Calculated properties

According to r2SCAN+D3(BJ), GeSi3C6 (Cm) (-1.2% biaxial strain in the (010) plane) has a D(E) averaged from about 0.2 eV below to about 0.2 eV above EF of 0.062 states/eV per atom.

According to r2SCAN+D3(BJ), Nb (Im-3m) has a D(E) averaged from about 0.2 eV below to about 0.2 eV above EF of 1.419 states/eV per atom and a mean carrier speed at the Fermi energy of 5.974 10⁵ m/s.

According to LDA+SOC, B2 RuTi has a D(E) averaged from about 0.2 eV below to about 0.2 eV above EF of 0.262 states/eV per atom and a mean carrier speed at the Fermi energy of 7.094 10⁵ m/s.

At the rVV10 level, PbGe (No. 186) (+1.5% (11-20) biaxial strain, out-of-plane dimension fixed) shows a D(E) averaged from about 0.2 eV below to about 0.2 eV above EF of 0.261 states/eV per atom, a mean carrier speed at the Fermi energy of 4.844 10⁵ m/s, an elastic strain energy of 3.870 meV atom⁻¹ and a mean in-plane stress σ∥ (positive = tensile) of 1.160 GPa.

Experiment gives unstrained CrPbO3 (Pm-3m) an ordered moment of 1.9 μB (for Cr, 4.2 K). According to DFT (PBE), cubic CrPbO3 (constrained to the PbTiO3 lattice) has a D(E) averaged from about 0.2 eV below to about 0.2 eV above EF of 0.630 states/eV per atom, a spin polarisation in the vicinity of the Fermi level of 100 % and a maximum atom-resolved spin moment of 1.986 μ_B.

According to DFT (PBEsol), Ni2PtRuGe4 (No. 6) has a D(E) averaged from about 0.2 eV below to about 0.2 eV above EF of 0.308 states/eV per atom.

According to MS2, rock-salt AgF (Fm-3m) (remark: doubtful) has a D(E) averaged from about 0.2 eV below to about 0.2 eV above EF of 0.174 states/eV per atom.

At the LDA+SOC level, HfMo3N4 (P-3m1) shows a D(E) averaged from about 0.2 eV below to about 0.2 eV above EF of 0.376 states/eV per atom.

According to PBE+D2, Cr4AlSnC2 (P-6m2) (-1.2% biaxial strain in the (0001) plane) has a D(E) averaged from about 0.2 eV below to about 0.2 eV above EF of 0.886 states/eV per atom, a spin polarisation in the vicinity of the Fermi level of -9.10 % and a maximum atom-resolved spin moment of 0.423 μ_B.

At the DFT (PBEsol) level, Ti2CSi (No. 59) (under 3 GPa) shows a D(E) averaged from about 0.2 eV below to about 0.2 eV above EF of 0.383 states/eV per atom.

According to DFT (r2SCAN), B1 NbC has a D(E) averaged from about 0.2 eV below to about 0.2 eV above EF of 0.353 states/eV per atom and a mean carrier speed at the Fermi energy of 8.442 10⁵ m/s.

When unstrained Fe0.25Ni0.75 (Pm-3m) is measured, the ordered moment is 3.1 μB (single crystal, for Fe, 300 K, atomically ordered, neutron scattering). At the DFT (PBE) level, Ni3Fe (No. 47) (constrained to the PdNi3 lattice) shows a D(E) averaged from about 0.2 eV below to about 0.2 eV above EF of 1.199 states/eV per atom, a mean carrier speed at the Fermi energy of 2.290 10⁵ m/s, a spin polarisation in the vicinity of the Fermi level of -71.62 %, a maximum atom-resolved spin moment of 2.878 μ_B, a directionally averaged bare plasma frequency of 5.465 eV and a direction-averaged ρλ of 7.622 10⁻¹⁶ Ω m².

At the DFT (r2SCAN) level, NiAl (No. 166) (+4.5% (0001) biaxial strain) shows a D(E) averaged from about 0.2 eV below to about 0.2 eV above EF of 0.360 states/eV per atom, a mean carrier speed at the Fermi energy of 7.039 10⁵ m/s, an elastic strain energy of 40.87 meV atom⁻¹ and a mean in-plane stress σ∥ (positive = tensile) of 11.08 GPa.

At the DFT (PBE) level, RuHfSr2O6 (No. 123) (-1.5% (110) biaxial strain) shows a D(E) averaged from about 0.2 eV below to about 0.2 eV above EF of 0.262 states/eV per atom, a spin polarisation in the vicinity of the Fermi level of -44.78 %, a maximum atom-resolved spin moment of 1.359 μ_B, an elastic strain energy of 8.074 meV atom⁻¹ and a mean in-plane stress σ∥ (positive = tensile) of -6.328 GPa.

At the DFT (PBEsol) level, Hg2Ti3Zr3 (No. 155) shows a D(E) averaged from about 0.2 eV below to about 0.2 eV above EF of 0.712 states/eV per atom.

At the DFT (r2SCAN) level, L12 Ag3Mg shows a D(E) averaged from about 0.2 eV below to about 0.2 eV above EF of 0.272 states/eV per atom and a mean carrier speed at the Fermi energy of 13.50 10⁵ m/s.

According to DFT-LDA, Co7Cu (No. 123) (-1.5% (001) biaxial strain) has a D(E) averaged from about 0.2 eV below to about 0.2 eV above EF of 1.174 states/eV per atom, a spin polarisation in the vicinity of the Fermi level of -69.65 % and a maximum atom-resolved spin moment of 1.642 μ_B.

At the RPBE level, Ru2Ta (No. 227) shows a D(E) averaged from about 0.2 eV below to about 0.2 eV above EF of 1.237 states/eV per atom.

At the rSCAN level, CdSn2Te3 (P-3m1) (on the lattice of CdGe2Te3) (remark: doubtful) shows a D(E) averaged from about 0.2 eV below to about 0.2 eV above EF of 0.147 states/eV per atom.

According to WC, Mo2NbTa (No. 10) has a D(E) averaged from about 0.2 eV below to about 0.2 eV above EF of 0.648 states/eV per atom and a mean carrier speed at the Fermi energy of 6.305 10⁵ m/s.

At the DFT-LDA level, CuAgZr4 (No. 12) (+0.75% uniaxial deformation along [010]) shows a D(E) averaged from about 0.2 eV below to about 0.2 eV above EF of 0.681 states/eV per atom.

At the DFT (PBEsol) level, Ni3Mo3Ge2Si (No. 174) shows a D(E) averaged from about 0.2 eV below to about 0.2 eV above EF of 0.848 states/eV per atom.

At the DFT (PBE) level, Zr6PtZn (Pm-3) shows a D(E) averaged from about 0.2 eV below to about 0.2 eV above EF of 1.264 states/eV per atom.

At the WC level, TiVCN (No. 160) (+2.4% strain along the [0001] axis, no transverse cell relaxation) shows a D(E) averaged from about 0.2 eV below to about 0.2 eV above EF of 0.433 states/eV per atom and a mean carrier speed at the Fermi energy of 4.079 10⁵ m/s.

At the DFT (PBE) level, AlNaGe (No. 129) shows a D(E) averaged from about 0.2 eV below to about 0.2 eV above EF of 0.143 states/eV per atom.

According to DFT (PBEsol), NbTiGe4 (No. 22) has a D(E) averaged from about 0.2 eV below to about 0.2 eV above EF of 0.353 states/eV per atom.

At the WC level, PtRuHfSi2 (No. 119) shows a D(E) averaged from about 0.2 eV below to about 0.2 eV above EF of 0.352 states/eV per atom.

At the DFT (PBEsol) level, Ni2GeSi (No. 11) (+1.6% (100) biaxial strain) shows a D(E) averaged from about 0.2 eV below to about 0.2 eV above EF of 0.311 states/eV per atom.

According to DFT (r2SCAN), PbInSi (No. 194) (under 1.5 GPa) has a D(E) averaged from about 0.2 eV below to about 0.2 eV above EF of 0.406 states/eV per atom.

According to rVV10, a sheet of WReS3Se has a D(E) averaged from about 0.2 eV below to about 0.2 eV above EF of 0.539 states/eV per atom.

At the DFT (PBE) level, Al2Ni4MoNb (No. 123) (+3% [001]/[100] shear strain) shows a D(E) averaged from about 0.2 eV below to about 0.2 eV above EF of 0.606 states/eV per atom.

At the revPBE+U level, CrMg2O4 (No. 139) shows a D(E) averaged from about 0.2 eV below to about 0.2 eV above EF of 0.608 states/eV per atom, a spin polarisation in the vicinity of the Fermi level of 99.49 % and a maximum atom-resolved spin moment of 2.194 μ_B.